clean Mo(110), ordered monolayer of the carboxylic acid C9H18O2 (R-COOH → RCOO* + ½ H2, R = octyl), grafting density 3.58 molecules/nm², 1 per simulation cell | r2SCAN+rVV10 on rev-vdW-DF2 geometries (remark: not checked against measurements; a carboxylate has bent over, and binds through its carbon too) | energy of reaction per attached molecule starting from the unfunctionalised substrate and the gas (negative if downhill): -3.15 eV